crystal; space group; theory; result
rhombohedral ordered Ba0.8Ca0.2S; R-3m; r2SCAN+rVV10; "Ba 5p electron count per atom (filled states) 6.0; occupied Ba 5p band centre relative to the VBM -11.57 eV; S 3p electron count per atom (filled states) 5.5; occupied S 3p band centre relative to the VBM -0.92 eV"
monoclinic C5H11KO8S; P21; r2SCAN+rVV10; "m_h at 18° to the (001) plane normal 7.6 m₀; effective mass of holes in the b direction 14 m₀; hole effective mass at 18° from the a axis 28 m₀"